crystal, symmetry, system, method, remark, result
gas-phase dissociative electron attachment e⁻ + Mo(iPrCp)2H2 → Mo(iPrCp)2H⁻ + H, -, -, B2GP-PLYP-D3(BJ)//ωB97X-D3(BJ), not checked against measurements, thermochemical threshold energy at 0 K 1.96 eV
amorphous In-Zn oxide (In:Zn = 2:1), -, "In atom (bonded to 6 O; 2.86 Å from the defect) at interstitial H (charge -1; as a hydroxyl; nearest metals Zn at 2.3 Å, Zn at 2.5 Å, In at 2.7 Å, In at 2.9 Å and In at 2.9 Å)", HSE06 on r2SCAN geometries, "such values missed their lab check, which had only other elements; a learned potential made the glass; it may ionize in a larger cell; metals trap two of the electrons, and in HSE06 such forms are almost never as stable as charge +1; includes a lasting rearrangement of the glass", quadrupole coupling C_Q of ¹¹⁵In -184 MHz
"InGaZnO4 (amorphous, low density, 5.24 g/cm³)", -, "O atom (bonded to 3 In and 1 Zn; 3.96 Å from the defect) at interstitial H (charge +1; as a hydroxyl; nearest metals In at 2.6 Å, Zn at 2.6 Å, Ga at 2.7 Å, In at 2.8 Å and Zn at 2.8 Å)", HSE06 on r2SCAN geometries, such values missed their lab check; a learned potential made the glass, quadrupole coupling C_Q of ¹⁷O 2.35 MHz
amorphous SiO2 with 4.1 OH per 100 Å² of surface, -, "bis(ethylcyclopentadienyl)ruthenium adsorbed on a full inhibitor layer of butyltrihydroxysilane (bound by Si(nBu)(OH)3 + H* → SiC4H11O2* + H2O; 2.8 per nm²), 1.45 nm² cell, gas at 10 Pa", transition-state theory on optB88-vdW//r2SCAN+rVV10, not checked against measurements; one patch of a glass that a learned potential made; the slab has a lower form; with estimated vibrations, "log10 of the equilibrium fractional coverage by the intact molecule, ignoring reactions (250 °C) -3.5"
the gas-phase dissociation SrI2⁺ (rearranged) → SrI⁺ + I, -, -, ωB97M-V//ωB97X-D3(BJ), not checked against measurements, dissociation energy at 0 K 1.02 eV
Pt2Al3, P-3m1, Pt on Al's site paired with one Al vacancy, PBEsol, the same calculation in r2SCAN missed its lab check on diffusion in compounds; its lowest form is 2 × Al vacancy plus Pt interstitial; a lower path may exist, "migration barrier (along c) 1.37 eV; activation energy of diffusion, formation plus migration (along c, stoichiometric crystal at 300 °C) 5.52 eV; saddle-point energy relative to the unreconstructed defect (along c) 1.14 eV"
isolated neutral Ti–Ge atom pair, -, "lowest electronic state found, relative to the separate atoms", scalar-relativistic r2SCAN, not checked against measurements; r2SCAN's free Ti atom has a configuration that isn't the lowest in CCSD(T), interaction energy (1.5 Å apart) 10.03 eV; interaction energy (1.6 Å apart) 5.668 eV; interaction energy (1.8 Å apart) 0.890 eV; interaction energy (2 Å apart) -0.975 eV; interaction energy (2.2 Å apart) -1.871 eV
α-AlF3(01-12) at its sixfold site, -, "ligand transfer F* + SiCl4 → Cl* + SiFCl3, which hands Cl to a top Al atom (originally bonded to 6 F; already with 1 Cl in place of as many F), 1.92 nm² cell", RPBE//r2SCAN+rVV10, not checked against measurements; the product has a lower form, reaction energy (from the separated reactants to the separated products) 1.28 eV; desorption energy of the gaseous product 0.07 eV
wurtzite AlN, P63mc, "B on Al's site next to interstitial N, in its lowest form at each charge", DD-r2SCAN, the spin is unsure; not checked against measurements, "relaxation volume (charge +1, Fermi level at the valence band top) 1.3 Å³; relaxation volume (charge +1, Fermi level at the conduction band bottom) 8.3 Å³; slope of the formation energy with tensile biaxial strain in the (001) plane (charge +1, Fermi level at the valence band top) 16 meV/%; slope of the formation energy with tensile strain under uniaxial stress along [100] (charge +1, Fermi level at the valence band top, minimum over orientations) -40 meV/%; slope of the formation energy with tensile strain under uniaxial stress along [100] (charge +1, Fermi level at the valence band top, maximum over orientations) 97 meV/%"
"free-standing Hf0.5Zr0.5O2 slab (parent phase: tetragonal P42/nmc, orientation: (100), cation layers: 8)", -, "indexed on a 3.6 × 3.6 × 5.2 Å cell, Hf and Zr in alternate planes, with 1 H2O taken up on each face per 37 Å² cell", r2SCAN+rVV10, not checked against measurements; it may have no barrier to the lower form; sensitive to the arrangement of H; only metastable, mean bond length of O bound to 3 cations (at the face with the higher vacuum level) 2.09 Å; mean Bader charge of O bound to 3 cations (at the face with the higher vacuum level) -1.31 e; mean bond length of OH bound to 1 cation (at the face with the higher vacuum level) 1.96 Å; mean Bader charge of OH bound to 1 cation (at the face with the higher vacuum level) -0.63 e
gas-phase reaction Rh(hfac)(C2H4)2 → Rh(hfac)(C2H4) + C2H4, -, hfac: hexafluoroacetylacetonato, a collision-limit estimate on ωB97M(2)//PBE0-D3(BJ), not checked against measurements, log10 of an upper bound on the high-pressure rate constant in s⁻¹ (200 °C) -1.8; log10 of an upper bound on the high-pressure rate constant in s⁻¹ (300 °C) 1.8; log10 of an upper bound on the high-pressure rate constant in s⁻¹ (400 °C) 4.4
single copper adatom on the (0001) surface of cobalt with quarter-monolayer carbon coverage, -, -, r2SCAN+rVV10, not checked against measurements; the added element's arrangement is assumed, hopping diffusion barrier in the easiest direction 0.685 eV
Cu_3 on clean α-Al2O3(0001), -, unreacted with the surface, r2SCAN+rVV10, this method missed its lab check; the flat form isn't level, energy of the heaped or upright form less the flat-lying form 0.29 eV
gas-phase reaction BiH2(iBu) → BiH3 + Me2C=CH2, -, -, ωB97M-V//PBE0-D3(BJ), not checked against measurements, reaction enthalpy at 298 K 77.5 kJ/mol; Gibbs energy of reaction at 298 K and 1 bar 33 kJ/mol; Gibbs energy of reaction at 500 K and 1 bar 2 kJ/mol; Gibbs energy of reaction at 700 K and 1 bar -28 kJ/mol
the aqueous cleavage of the B-O bond of B(OH)2-OSi(OH)3 (a cluster model of borosilicate glass) by acid hydrolysis with H3O⁺, -, "3 further explicit waters, etchant at 1 mol/L, associative path", ωB97M-V/SMD//B3LYP-D4, "this method missed its lab check; probably too high, as the hydronium must stay beside the bond", "Gibbs energy of the reactant complex relative to the separated reactants (25 °C) 33.3 kJ/mol; Gibbs energy of the first transition state relative to the separated reactants (B-O forms, 25 °C) 59.0 kJ/mol; Gibbs energy of the first intermediate relative to the separated reactants (adduct, 25 °C) 54.3 kJ/mol; Gibbs energy of the second intermediate relative to the separated reactants (adduct, 25 °C) 62.8 kJ/mol; Gibbs energy of the third transition state relative to the separated reactants (B-O breaks and H transfer, 25 °C) 75.5 kJ/mol; Gibbs energy of the product complex relative to the separated reactants (25 °C) 37.0 kJ/mol"
amorphous TiO2 with 4.1 OH per 100 Å² of surface, -, "pyridine adsorbed, 1.46 nm² cell", transition-state theory on r2SCAN+rVV10, not checked against measurements; one patch of a glass that a learned potential made, Arrhenius activation energy of molecular desorption (250 °C) 1.25 eV; log10 of the prefactor of molecular desorption in s⁻¹ (250 °C) 17.1; log10 of the rate constant of molecular desorption in s⁻¹ (150 °C) 2.1; log10 of the rate constant of molecular desorption in s⁻¹ (250 °C) 5.0; log10 of the rate constant of molecular desorption in s⁻¹ (350 °C) 6.9; log10 of the rate constant of molecular desorption in s⁻¹ (450 °C) 8.3
Ni substituting for Al at the Σ3 (112)[1-10] symmetric tilt grain boundary in RuAl with the CsCl structure, -, "substituting on the most compressed Al site, one solute atom per 0.87 nm²", r2SCAN, "not checked against measurements; a lower, rearranged form isn't counted; the host has moments that may be an artifact", segregation energy from a substitutional site in bulk RuAl (negative if bound) -0.13 eV
reaction AlH2(dmap)* → AlH(dmap)* + H* on Al-terminated θ-CuAl2(001), -, dmap: 1-dimethylamino-2-propoxide, optB88-vdW//rev-vdW-DF2, this method puts whole depositions too far uphill, reaction energy (each species adsorbed separately) 0.32 eV
amorphous indium gallium zinc oxide with an atomic ratio of In:Ga:Zn = 5:1:3, -, "O vacancy (charge +1; the missing O was bonded to 3 In and 1 Zn; nearest metals Zn at 1.8 Å, In at 2.2 Å, In at 2.3 Å, In at 2.5 Å and In at 3.6 Å)", HSE06 on r2SCAN geometries, not checked against measurements; a learned potential made the glass; it may ionize in a larger cell; this form is never the stable one in HSE06, "standard deviation of the whole ESR pattern from In, Ga and H hyperfine splittings 73.2 mT; standard deviation of the whole ESR pattern from In, Ga and H hyperfine splittings (without the nucleus that adds most) 22.0 mT; participation ratio of the spin (as a share of a cell of about 170 atoms) 0.065"
"e + Al(GeH3)Cl2 → Cl + Al(GeH3)Cl+ + 2e (dissociative ionization, gas phase)", -, -, ωB97M-V//ωB97X-D3(BJ), not checked against measurements, thermochemical threshold energy at 0 K 11.72 eV
single F-for-O substitution in an amorphous oxide with cation composition In:Ga:Zn = 2:3:1, -, "charge -1, as a fluoride ion, with two electrons trapped near it, with F bonded to In at 2.22 Å, In at 2.25 Å", r2SCAN, "a learned potential made the glass; the ion has left its site, so it's more like an interstitial near a neutral vacancy", "highest harmonic wavenumber of the defect's atoms, with the host held 309 cm-1; Bader charge of that F -0.81 e"
stepped Ag(100) with a close-packed step and a single Ag adatom, -, -, transition-state theory on PBEsol with r2SCAN+rVV10's prefactor, the same calculation in r2SCAN+rVV10 missed its lab check on barriers, rate per path of hopping along the step's foot (25 °C) 6.3e+06 s⁻¹; rate per path of hopping along the step's foot (100 °C) 8.4e+07 s⁻¹; rate per path of hopping along the step's foot (250 °C) 1.6e+09 s⁻¹; rate per path of hopping along the step's foot (400 °C) 8.4e+09 s⁻¹
reaction Ru(CH3C(O)CC(CH3)O)(acac)* → Ru(acac)* + CH3C(O)CC(CH3)O* on Ru/Si-terminated CsCl-type RuSi(110), -, acac: acetylacetonate, RPBE//rev-vdW-DF2, the saddle has no imaginary mode on a rigid slab, activation barrier from the adsorbed reactant 0.81 eV
diamond-cubic Ge, Fd-3m, interstitial Ag, DD-RSH-CAM, -, "distance from the Ag atom to its nearest neighbour, Ge (charge +1) 2.59 Å"